Calculated properties

When ZrMoWTiO8 (Pm, #6) is calculated with PBEsol (remark: doubtful), the maximum atom-resolved spin moment is 1.061 μB.
In experiments on unstrained LaCo5 (P6/mmm), the saturation moment per atom is 1.22 μB. We ran LDA on CaCu5-type LaCo5 (P6/mmm) (-2% biaxial strain in the (0001) plane) and found that its magnetic moment is 1.09 μB/atom.
We ran PET-OMat-S (machine-learned potential) on NiAs-type NiS (-1.2% biaxial strain in the (11-20) plane) and found that its softest optical mode frequency at q = 0 (negative if unstable) is 90.22 1/cm.
We ran rev-vdW-DF2 on famatinite Ga3AlAs4 and found that its m_h* (harmonic average over directions) is 0.104 m_0.
We ran PBE on YScInN3 (Cm, #8) (remark: doubtful: it includes the strain energy of another functional's geometry) and found that its ΔH_f is -1.07 eV/atom.
When Sr2ZrTiO6 (Fm-3m) (+3% uniaxial strain along [111]) is calculated with PET-OMat-S (machine-learned potential), the mean atomic volume is 13.5 Å3/atom.
Measurements on Ni3Fe (Pm-3m) find an ordered moment of 2.97 μB (Cu3Au type, for Fe, ordered, neutron diffraction). We ran LDA on L12 Ni3Fe and found that its electronic density of states near the Fermi level (within about 0.2 eV) is 0.804 states/eV per atom, its spin polarization ratio near the Fermi energy is -59.55 % and its maximum atom-resolved spin moment is 2.748 μB.
When NaBiO2 (R-3m, #166) (+3% biaxial strain in the (10-10) plane) is calculated with SevenNet-0+D3(BJ) (machine-learned potential), the energy relative to the unstrained structure is 9.690 meV per atom and the average in-plane normal stress (+ tensile, − compressive) is 3.314 GPa.